Task: estimate the r2SCAN result for an O atom (bonded to 3 In and 1 Zn; 3.35 Å from the defect) at interstitial H (charge +1; as a hydroxyl; nearest metals In at 2.3 Å, In at 2.5 Å, In at 2.6 Å, Zn at 2.7 Å and In at 2.8 Å) in non-crystalline In–Ga–Zn oxide with [In]:[Ga]:[Zn] = 3:2:1 (remark: not checked against measurements; a learned potential made the glass; without the cell's charged background, about 0.2 eV higher per unit of positive charge; with the core hole its sign may differ).
Answer: initial-state O 1s binding-energy shift (relative to its element's mean in the defect-free film) 0.37 eV and initial-state O 1s binding-energy shift (relative to the same atom without the defect) 0.04 eV

Task: estimate the DD-PBE0 on HSE06 geometries result for Nb on Hf's site next to Zr on Hf's site in monoclinic HfO2 in P21/c (charge 0, spin 1/2, about C1 symmetry, nucleus: O with 1 Nb at 2.04 Å, 1 Zr at 2.04 Å and 1 Hf at 2.14 Å, 2.04 Å from the atom with the most spin) (remark: the sign means little, as η is near 1).
Answer: quadrupole coupling eQVzz/h of ¹⁷O -1.35 MHz

Q: What does transition-state theory with Eckart tunneling on ωB97M-V//ωB97X-D3(BJ) give for the gas-phase abstraction Cu(acac)2 + NH2 → Cu(CH3C(O)CHC(CH2)O)(acac) + NH3 (acac: acetylacetonate) (remark: not checked against measurements)?
A: The log10 of the reaction probability per collision (100 °C, high-pressure limit) is -7.2, the log10 of the reaction probability per collision (200 °C, high-pressure limit) is -6.6, the log10 of the reaction probability per collision (300 °C, high-pressure limit) is -6.2 and the log10 of the reaction probability per collision (400 °C, high-pressure limit) is -5.8.

Task: estimate the LC-ωPBE-D3(BJ)/SMD//B3LYP-D4 with no outer waters result for the aqueous conversion of [Ce(C10H12N2O8)(H2O)2] (distorted dodecahedral, singlet, ligand bound by 2 amine N and 4 carboxyl O) to [Ce(C10H12N2O8)(H2O)] (pentagonal bipyramidal, singlet, ligand bound by 2 amine N and 4 carboxyl O) (balanced by liquid water; ligand, in any protonation state: ethylenediaminetetraacetate) (remark: not checked against measurements).
Answer: standard Gibbs energy change at 25 °C 8.5 kJ/mol

Task: estimate the r2SCAN result for terbium-doped HfO2 in the polar Pca2_1 phase, Tb on 18.8% of cation sites with compensating V_O on 4.69% of O sites (fully relaxed, one Hf26Tb6O61 special quasirandom structure (SQS), single-domain, x_1 along the long axis and x_3 along P, with P referenced to fluorite) (remark: not checked against measurements; the polar phase is strongly distorted).
Answer: elastic constant C44 74 GPa, elastic constant C55 62 GPa and elastic constant C66 80 GPa

Q: What does DD-r²SCAN give for substitutional Sc on the Si site next to substitutional Cl on the C site in 4H-CSi (most stable geometry for each charge state) (remark: not checked against measurements)?
A: The relaxation volume (charge 0) is 21.0 Å³, the slope of the formation energy with tensile biaxial strain in the (001) plane (charge 0) is -726 meV/%, the slope of the formation energy with tensile strain under uniaxial stress along [100] (charge 0, minimum over orientations) is -301 meV/% and the slope of the formation energy with tensile strain under uniaxial stress along [100] (charge 0, maximum over orientations) is -267 meV/%.

Task: estimate the r2SCAN result for an O atom (bonded to 1 In, 1 Ga and 2 Zn; 3.34 Å from the defect) at interstitial H (charge -1; as a hydroxyl; nearest metals Zn at 2.6 Å, Zn at 2.6 Å, In at 2.6 Å, In at 2.6 Å and Ga at 2.7 Å) in non-crystalline In–Ga–Zn oxide with [In]:[Ga]:[Zn] = 5:1:3 (remark: not checked against measurements; a learned potential made the glass; metals trap two of the electrons, and in HSE06 such forms are almost never as stable as charge +1; includes a lasting rearrangement of the glass; without the cell's charged background, about 0.2 eV higher per unit of positive charge; with the core hole its sign may differ).
Answer: initial-state O 1s binding-energy shift (relative to its element's mean in the defect-free film) 0.73 eV and initial-state O 1s binding-energy shift (relative to the same atom without the defect) -0.10 eV

Task: estimate the result of a mean-field microkinetic model on optB88-vdW//rev-vdW-DF2 (worse than guessing on published processes) for thermal ALD of CuAl2 on Al/Cu-terminated θ-CuAl2(101) from Cu(hfac)2, then Al(N(CH3)2)3, then H2 (doses: 10 Pa for 2 s then 100 Pa for 10 s then 100 Pa for 10 s, with 5 s purges, hfac: hexafluoroacetylacetonate) (remark: this model missed its lab check; the precursor already loosens a ligand as it lands; the model has no sink for the precursor's carbon, so any that stays limits growth; saturation is unsure, as dense layers rebuild the surface; no growth of CuAl2, with solid Al2O3 favoured; that may be false, as this functional puts deposition too far uphill; the co-reactant alone keeps depositing its own metal; not yet steady).
Answer: net Al growth per cycle (400 °C) 0.00 atoms/nm² and net Cu growth per cycle (400 °C) 0.015 atoms/nm²

Q: What does transition-state theory on r²SCAN+rVV10 give for the reaction Ge-O + NH3 → Ge-NH2 + H-O of one molecule with one Ge-O bond in amorphous GeO2 (at one 1.76 Å bond picked as typical, with the attacked Ge bonded to O at 1.76, O at 1.76, O at 1.76 and O at 1.77 Å, and the leaving O to 2 Ge at an angle of 126° to the bond) (remark: not checked against measurements; a learned potential made the glass; other bonds change too; the highest of 2 saddles; includes a lasting rearrangement of the glass; a higher saddle may lie on the way; no tunnelling or back reaction)?
A: The log10 of the rate per bond in s⁻¹ (in equilibrium with the gas at 1 bar, 400 °C) is -1.7 and the log10 of the rate per bond in s⁻¹ (in equilibrium with the gas at 1 bar, 900 °C) is 1.1.

Task: estimate the optB88-vdW//rev-vdW-DF2 result for the reaction CH3OH* → CH3O* + H* on Rh(111) precovered with 11.9 O per nm² (1.01 nm² cell) (remark: the same calculation in rev-vdW-DF2 missed its lab check on clean surfaces' barriers).
Answer: activation barrier from the adsorbed reactant 1.53 eV, reverse activation barrier from the separately adsorbed products 0.31 eV, energy of the transition state relative to the gas-phase reactant 0.63 eV and energy of the transition state less that on the clean surface, both relative to the gas 0.49 eV

Q: What does HSE06-D3(BJ)//r²SCAN+rVV10 give for the reaction O-H* + Ta(NMe2)5 → O-Ta(NMe2)4* + HNMe2 (first ligand exchange) on hydroxylated ZrO2(-111) of the monoclinic phase, with 4.5 bridging OH groups per nm² (calculated in a cell of 1.33 square nanometers)?
A: The lowest unoccupied level of the slab (after the step, with any gaseous product gone, relative to vacuum) is -1.42 eV.

Q: What does r²SCAN+rVV10 give for a parallel bilayer of GaSe-type AlSe on HfSe2 in AbC CaaC stacking (stacking order: bottom → top, anions: uppercase, in-plane lattices: strained to match) (remark: not checked against measurements)?
A: The energy relative to AbC AbbA stacking is 70.31 meV per unit cell, the interlayer spacing between the facing atomic planes is 3.853 Å and the electrostatic potential step (vacuum above minus below) is 104.3 mV.